Calculated properties

DFT (r2SCAN) predicts that ScNiIr2B [P4/mmm] has an imaginary part of the interband dielectric function at 3 eV of 17 and an imaginary part of the interband dielectric function at 5 eV of 11.